{"compound": "amorphous HfO2 on monolayer WSe2", "system": "O dangling bond (backed by two Hf) with F in place of the O (charge 0; 1.4 Å into the amorphous HfO2 from the interface; nearest its centre are F at 0.0 Å, Hf at 2.1 Å and Hf at 2.1 Å) in a stack", "method": "PBEsol on HSE06+D3(BJ) geometries", "remark": "atoms' shifts narrowly missed their lab check; one small model of the interface", "defect-induced chemical shift of the hafnium 4f binding energy (initial state, one atom, lower-valued of 2 environments at 2.1 Å from the defect centre) [eV]": 0.12, "defect-induced initial-state Hf 4f binding-energy shift for one atom 2.1 Å from the defect center (higher-valued of 2 site types at that distance) [eV]": 0.23, "change in initial-state O 1s binding energy caused by the defect at one atom 2.5 Å from its centre [eV]": -0.05, "mean initial-state O 1s core-level shift (CLS) in binding energy due to the defect for 2 atoms at 2.6 Å from its centre [eV]": -0.04, "change in initial-state O 1s binding energy caused by the defect at one atom 2.7 Å from its centre [eV]": 0.07, "change in initial-state O 1s binding energy caused by the defect at one atom 2.9 Å from its centre [eV]": 0.06}
{"compound": "isolated Mn adatom on Pd(111) at an A step (square microfacet)", "method": "transition-state theory on r²SCAN+rVV10 with PBEsol's prefactor", "remark": "this method missed its lab check on barriers; the slab's magnetism may be an artefact", "jump rate per path parallel to the step at its foot, 25 °C [s⁻¹]": 1.7e+06, "jump rate per path parallel to the step at its foot, 100 °C [s⁻¹]": 3.3e+07, "jump rate per path parallel to the step at its foot, 250 °C [s⁻¹]": 9.7e+08, "jump rate per path parallel to the step at its foot, 400 °C [s⁻¹]": 6.2e+09}